Simulation summary

compound & symmetry & system & theory & remark & energy of substitution [eV] \\
\hline
trigonal CsCu3S2 & P-3m1 & chlorine on the sulfur site (Cl_S), sublattice concentration 1/12 & AM05 & doubtful: it includes the strain energy of another functional's geometry & 1.5 \\
Mo2Ga2C & P63/mmc & Al substituting for Mo, 1 in 16 & HSE06 hybrid DFT & doubtful & 1.0 \\
GeSi4C2 & Cm & As substituting for Si (site 5 of 8), 1 in 24 & DFT-LDA & doubtful: it includes the strain energy of another functional's geometry & 0.2 \\
trigonal TaSnS2Se2 & P-3m1 & nitrogen on the sulfur site (N_S), sublattice concentration 1/8 & r²SCAN+D3(BJ) & doubtful & 2.2 \\